First-principles data

1. GaAs(110) slab with 8.9 HBr per nm² adsorbed on its originally bare surface, 1.35 nm² surface cell: r2SCAN+rVV10 (remark: a rebuilt layer, which a real surface needn't reach) Bader charge before modification (mean), lifted surface As bonded to 3 added H -0.63 e, mean Bader charge on the modified surface, lifted As bonded to 3 added H 0.72 e
2. OH/H-terminated GaN(10-10) (OH on every top Ga, H on every top N) with 6.1 HCl nm⁻² adsorbed, 0.99 nm² surface cell: r2SCAN+rVV10 (remark: a rebuilt layer, which a real surface needn't reach) mean Bader charge before modification of surface N bonded to 1 H of the added atoms -1.61 e, q_N from Bader analysis, averaged over surface N with 1 bonded added H, after modification -1.47 e, initial mean bond distance to back-bonded Ga neighbours, intact bonds, for surface N that takes up 1 added H 1.938 Å, ⟨d(N–Ga)⟩ of the intact back bonds after modification for surface N bonded to 1 of the added H atoms 1.942 Å
3. α-quartz SiO2(10-10) with 7.6 vicinal silanols per nm², after adsorbing 3.1 HF per nm², 1.31 nm² surface cell: r2SCAN+rVV10 mean Bader charge before modification of surface O bonded to 1 H of the added atoms -1.49 e, q_O from Bader analysis, averaged over surface O with 1 bonded added H, after modification -1.20 e
4. hydroxylated α-Al2O3(0001) at 15.3 bridging OH per 100 Å², after replacing 10.2 OH per 100 Å² by Br, 1.37 nm² surface cell: r2SCAN+rVV10 (remark: a rebuilt layer, which a real surface needn't reach) Bader charge before modification (mean), lifted surface Al bonded to 3 added Br 2.60 e, mean Bader charge on the modified surface, lifted Al bonded to 3 added Br 2.44 e